Computed values

| formula | space group | theory | ΔE_f [eV/atom] |
|---|---|---|---|
| orthorhombic Al5Cu6Nb | No. 65 | SG4 | -0.1 |
| rhombohedral LiSbSe2 | No. 166 | vdW-DF3-opt1 | -0.7 |
| TaTi2W3Al2 | C2 | DFT (PBEsol) | -0.1 |
| SrAgAs | P63/mmc | DFT (PBEsol) | -0.8 |